Computed values

1. a-Al$_{2}$O$_{3}$-coated a-InGaZnO$_{4}$, Sn on Ga's site with added H (charge +2; 2.0 Å into the amorphous InGaZnO4 from the interface; nearest its centre are O at 1.5 Å, O at 1.7 Å and H at 1.8 Å) in a stack: PBEsol on HSE06 geometries (remark: atoms' shifts narrowly missed their lab check; one small model of the interface; includes a wider rearrangement of the stack) initial-state O 1s core-electron binding energy shift (ΔCEBE) induced by the defect on one atom lying 3.6 Å from its centre, the higher in value of 2 classes at that radius 0.78 eV, defect-induced initial-state ΔE$_{B}$(In 3d) for one atom at a distance of 4.0 Å from the defect center 0.73 eV, defect-induced initial-state ΔE$_{B}$(Al 2p) for one atom at a distance of 4.4 Å from the defect center 0.52 eV, defect-induced initial-state ΔE$_{B}$(Zn 2p) for one atom at a distance of 4.5 Å from the defect center 0.29 eV, defect-induced initial-state ΔE$_{B}$(O 1s) for one atom at a distance of 4.5 Å from the defect center 1.12 eV
2. amorphous InGaZnO_x (In/Ga/Zn molar ratio 5/1/3), O atom (neighbours Zn at 1.90 Å (which has 4 O), Zn at 1.94 Å (4 O), Zn at 1.95 Å (4 O), In at 2.64 Å (6 O)), sample 6, generated by quenching, no defect introduced, smeared by 1 eV, energy axis anchored to the peak position measured for ZnO: LAK with a full core hole on r2SCAN geometries (remark: such values missed their lab check; a learned potential made the glass) E$_{onset}$ (O K-edge, σ = 0.25 Mb) 531.75 eV, centroid energy of the O K-edge absorption spectrum between 528 and 548 eV 538.42 eV, O K-edge NEXAFS peak position (1st of 4) 533.5 eV, energy of the 2nd of 4 maxima in the oxygen K-edge X-ray absorption spectrum 536.6 eV, hν at O K-edge XAS peak 3 of 4 541.4 eV, O K-edge XANES peak energy (peak 4 of 4) 545.7 eV
3. α-cristobalite SiO$_{2}$(101) surface with 4.9 single silanol groups per nm², band of the bend of CH bonded to two C and Hf (mixed with the C-C stretch of CH bonded to two C and Hf; the 2nd highest in wavenumber of 5 such; 2 modes per cell) at the reacting site before the step O-Hf(C5H5)(OH)2* + H2O → O-Hf(OH)3* + CpH (earlier: HfCp(NMe2)3 binds at O-H and loses NMe2 as HNMe2, then H2O replaces the grafted group's NMe2 with OH, releasing HNMe2 (twice)), cell area 1.6 nm²: GGA-PBEsol (remark: not checked against measurements; rough, from few k-points) infrared band strength per cell, summed over the two in-plane axes 2.8 km/mol
4. a-In-Ga-O (cation ratio In:Ga = 1:5), O atom (bonded to 1 In and 2 Ga; 2.79 Å from the defect) at an O vacancy (charge +2; the missing O was bonded to 3 Ga; nearest metals Ga at 2.2 Å, Ga at 2.6 Å, Ga at 2.9 Å, Ga at 3.1 Å and Ga at 3.1 Å): r²SCAN (remark: not checked against measurements; a learned potential made the glass; without the cell's charged background, about 0.2 eV higher per unit of positive charge; with the core hole its sign may differ) initial-state O 1s binding energy relative to the average for oxygen in the defect-free film 0.52 eV, initial-state chemical shift of the O 1s XPS binding energy from the same atom's defect-free value 0.34 eV
5. vacancy-compensated In-doped ZrO$_{2}$ in the antipolar Pbca structure, 6.25% In on cation sites, 1.56% V_O on O sites, epitaxially strained to the (001) plane of the polar phase at +2% biaxial strain, in its own lowest-energy orientation, single Zr$_{30}$In$_{2}$O$_{63}$ SQS: DFT-LDA (remark: not checked against measurements) energy difference from the polar Pca2_1 film, E − E$_{film}$(Pca2_1) -21.5 meV per formula unit
6. Ni at the Σ9 (114)[1$\bar{1}$0] symmetric tilt boundary in face-centred cubic Rh, Rh-site substitution, solute areal density 0.82 nm⁻²: PBEsol + Landauer transport (remark: the same calculation in r2SCAN missed its lab check on pure metals' clean boundaries; what a magnetic solute adds depends strongly on the functional; the functionals differ on the solute's moment; may not be converged; its magnetic state is unsure) RA_↑ 0.837 fΩ m², spin-down channel area-specific resistance 0.837 fΩ m²
7. an S vacancy with added O near the interface of amorphous HfO2 on monolayer WS2, 1.5 Å into the monolayer WS2 from interface 1: HSE06+D3(BJ) (remark: one site in one model; shallow levels aren't counted) lowest-energy charge state throughout the monolayer WS$_{2}$ gap 0.00 e
8. Al(CH$_{3}$CH(CH$_{2}$)CH$_{3}$)* → Al* + CH$_{3}$CH(CH$_{2}$)CH$_{3}$* on Al-terminated Ni$_{2}$Al$_{3}$(10$\bar{1}$1): harmonic transition-state theory on RPBE//rev-vdW-DF2 log10(k$_{1}$/s⁻¹), forward step, T = 200 °C 2.2, log10(k$_{1}$/s⁻¹), forward step, T = 300 °C 4.1, log10(k$_{1}$/s⁻¹), forward step, T = 400 °C 5.4, base-10 logarithm of the per-site reverse rate constant in s⁻¹ at 300 °C and unit coverages 3.0
9. HBr on unpassivated, bare Nb(110), coverage 0.81 per nm², reacted: split into Br (on Nb) and H (on Nb), 1 Br-H bond opened: rev-vdW-DF2 (remark: the same calculation in r2SCAN+rVV10 missed its lab check; other products may be lower) reactive adsorption energy from the gas (negative if exothermic) -3.62 eV
10. amorphous InGaZnO_x (In/Ga/Zn molar ratio 3/1/1), O atom (neighbours Ga at 1.90 Å (which has 5 O), In at 2.01 Å (4 O), In at 2.03 Å (5 O); 2.67 Å from the defect) at an O vacancy (charge 0; the missing O was bonded to 4 In; nearest metals In at 1.9 Å, In at 2.3 Å, In at 2.6 Å, In at 2.6 Å and In at 2.8 Å): LAK on r2SCAN geometries (remark: such values missed their lab check; a learned potential made the glass; it may ionize in a larger cell) ¹⁷O quadrupole coupling C_Q (eQV_zz/h) 5.11 MHz, η (EFG) 0.20
11. corundum (aluminum oxide), tantalum interstitial defect (Ta$_\text{i}$), charge 0, spin 1/2, about C1 symmetry, nucleus: Al with 5 O at 1.84 to 2.09 Å, 2.58 Å from the atom with the most spin: HSE quadrupole coupling constant C$_{Q}$(²⁷Al) -15.3 MHz, quadrupole asymmetry parameter 0.63, N↑ − N↓ in the atom's Voronoi cell 0.002 electrons, s-orbital spin population in the atom's PAW sphere -0.009 electrons, p-orbital spin population in the atom's PAW sphere -0.003 electrons, d-orbital spin population in the atom's PAW sphere 0.002 electrons
12. substrate-free ZrO$_{2}$ film 6 cation layers thick, cut parallel to the (010) plane of the non-polar Pbcn crystal, pristine surface, indexed using lattice parameters 5.0, 5.6 and 5.2 Å: r2SCAN+rVV10 (remark: not checked against measurements; the Pbcn crystal isn't quite a minimum; it may have no barrier to the lower form; only metastable; the k-mesh can miss a band edge) electron affinity from the bulk CBM, averaged over both surfaces 0.08 eV